First-principles data

At the ωB97M-V with measured sublimation enthalpies and rev-vdW-DF2's formation energy of the solid level, the reaction NbF5(g) + 13/4 SiH2Cl2(g) → NbSi2(s) + 5/4 SiF4(g) + 13/2 HCl(g) (remark: this method missed its lab check) shows a ΔH(298 K) of reaction of 0.35 eV. According to LC-ωPBE-D3(BJ)/SMD//B3LYP-D4, the aqueous-phase oxidation of SiH(SiH3)2-SiH3 (a model cluster for silicon) by ClO⁻ at the Si-Si bond (one-step oxidation, [etchant] = 1 M, 3 extra explicit H2O) (remark: this method missed its lab check) has a ΔGRC relative to isolated reactants (T = 25 °C) of 42.2 kJ/mol, a Gibbs energy of the transition state relative to the separated reactants (2 Si-O bonds form, Si-Si breaks and O-Cl breaks, 25 °C) of 77.2 kJ/mol and a free energy of the product complex with respect to the isolated reactants at 25 °C of -431.2 kJ/mol. At the rev-vdW-DF2 on r2SCAN+rVV10 geometries level, single Pt atom on free-standing graphene with a six-atom vacancy (one ring removed) whose 6 edge atoms are each terminated by one F (remark: the same calculation in r2SCAN+rVV10 missed its lab check) shows a transition-state energy relative to the isolated atom, for passage through the sheet of -0.36 eV and a ΔETS for passing through the sheet (ref. adatom on pristine sheet) of 1.50 eV. At the PBEsol level, Ag_Cu in cubic Cu (copper) (Fm-3m, no. 225) (remark: this method missed its lab check) shows a trace of the relaxation volume tensor of 5.8 Å3, a strain derivative of the formation energy under tensile biaxial strain in the (111) plane of -78 meV/% and a slope of defect formation energy vs. axial tensile strain, uniaxial stress in the [100] direction of -11 meV/%.